{"formula": "cubic perovskite FeBaO3", "experiment": "FeBaO3 (perovskite type): density 6.303 g/cm³ (X-ray cell volume)", "xc": "r²SCAN", "ρ_calc [g/cm³]": 6.55, "energy relative to competing phases [meV per atom]": 67, "crystal binding energy relative to isolated atoms [eV atom⁻¹]": 5.24, "DOS(E_F) [per eV per atom]": 0.11}